formula, case, method, remark, d(La–O) between the attacked and leaving atoms [Å], internuclear distance r between the attacked lanthanum and the oxygen of the attacking molecule [Å], O(molecule)–H(transferred) distance [Å], separation between the departing oxygen and the hydrogen being transferred [Å]
vitreous LaAlO3, "reaction La-O + CH3OH → La-OCH3 + H-O of one molecule with one La-O bond, at one 2.64 Å bond picked as typical, with the attacked La bonded to 7 O, and the leaving O to 2 Al and 1 La at angles of 92° and 113° to the bond, at the transition state", r2SCAN+rVV10, a learned potential made the glass; other bonds change too; the attacked bond doesn't fully break, 3.23, 2.37, 1.73, 0.98